Calculated properties

At the PBEsol ΔSCF on r2SCAN+rVV10 geometries level, a Cl atom (bonded to Si, and to Hf of the surface) of intact adsorbed SiCl2 on (-111)-oriented monoclinic HfO2 after surface hydroxylation (2.3 × 10¹⁴ terminal and 2.3 × 10¹⁴ bridging OH groups/cm²) (θ = 0.76 nm⁻²) (remark: its lab check passed, but had no case like this; at best metastable, as a reacted form is lower) shows a Cl 2p3/2 BE (vs. E_vac of the adsorbate-free surface, one-point calibration to experiment) of 203.59 eV.